compound, space group, functional, lowest Γ-point phonon frequency excluding acoustic modes (imaginary reported as negative) [cm^-1]
C14H24Pb2, C2/m, rVV10, -31.28
Mo₆W, I4/mmm, EAM (force field), 87.17